Calculated properties

AlPdRhZr (I4̄m2)
functional: DFT (LDA)
density of states within about 0.2 eV of the Fermi energy: 0.380 states/eV per atom
mean carrier speed at the Fermi energy: 2.651 10⁵ m/s